In substituting for Hg (InHg) (next to 1 Se and 3 Te) in CdHg3SeTe3 (space group Amm2) (1 out of 12) was studied in MACE-MPA-0 (machine-learned potential), where its ΔE_sub equals -0.24 eV.
Within r²SCAN, a (110)-oriented surface of Hf3RuZn2 (space group P4/mmm) (9.1-Å-thick slab) is found to have an E_surf of 1.95 J/m2.
Ta substituting for W (TaW) (site 2 of 3) in Se2Te4W3 (space group P3m1) (1 out of 12) was studied in rVV10 (remark: doubtful), where its net spin magnetic moment per cell equals 0.119 μB and its maximum local spin moment equals 0.018 μB.
Within PET-OMat-S (machine-learned potential), Sn4Cd3HgS8 (space group P-3m1) is found to have a formation enthalpy of -0.22 eV per atom.
Within AM05, a (100)-oriented surface of Ru3W (space group I4/mmm) (5.7-Å-thick slab) (remark: doubtful: it includes the strain energy of another functional's geometry) is found to have an E_surf of 3.69 J/m2.
Within HSE, CsRbV2N4 (space group F-43m) is found to have a bulk modulus of 120 GPa.
Within BEEF-vdW, a 2D slab of CuC4N2H4Cl2 (space group C2/m) (3-layer slab) is found to have a maximum local spin moment of 0.524 μB.
Within r²SCANh, a neutral Hg-on-S antisite (next to 4 Hg) in CdHg2S3 (space group I-4m2) (30-atom cell) is found to have a calculated largest eigenvalue gap in the neighborhood of the Fermi level of 1.269 eV.